First-principles data

Formula	Space group	Case	Method	Remark	Ionization potential [eV]
Tl3Cl2I	P-6m2	(11-20) surface, 4.6 Å film	LDA	-	5.66
ordered InSe$_{0.5}$S$_{0.5}$	P$\bar{3}$m1	2D sheet, thickness 1 layer	PBE+D3(BJ)	doubtful	6.09
ordered In$_{0.5}$Al$_{0.5}$N	I$\bar{4}$2d	(110) surface plane, 5.0 Å slab	HSE06	-	5.76
6H-cadmium iodide	P$\bar{3}$m1	2D sheet, thickness 1 layer	r²SCAN+D3(BJ)	-	6.61